{"compound": "Rb₂AgRhH₆", "space_group": "P-3m1", "system": "-1.5% biaxial strain in the (0001) plane", "method": "optB88-vdW", "volume per atom [Å³ per atom]": 15.9}